Calculated properties

Formula & Case & Method & Remark & Quadrupole coupling C_Q of ¹⁷O [MHz] \\
\hline
amorphous In-Ga-Zn-O (In:Ga:Zn = 1:2:1) & O atom (bonded to 1 Ga and 2 Zn; to 1 In, 1 Ga and 1 Zn without the defect; 3.05 Å from the defect) at an O vacancy (charge +2; the missing O was bonded to 1 In, 1 Ga and 1 Zn; nearest metals Ga at 1.9 Å, Zn at 2.1 Å, In at 3.0 Å, In at 3.1 Å and In at 3.4 Å) & HSE06 on r²SCAN geometries & such values missed their lab check; a learned potential made the glass; the structure isn't a minimum in HSE06; includes a lasting rearrangement of the glass & 4.39 \\
amorphous gallium zinc oxide with an atomic Ga:Zn ratio of 1:1 & O atom (bonded to 1 Ga and 2 Zn; 3.88 Å from the defect) at interstitial H (charge +1; as a hydroxyl; nearest metals Zn at 2.5 Å, Ga at 2.5 Å, Ga at 2.5 Å, Ga at 2.6 Å and Zn at 2.8 Å) & LAK on r²SCAN geometries & such values missed their lab check; a learned potential made the glass; includes a lasting rearrangement of the glass & 4.90 \\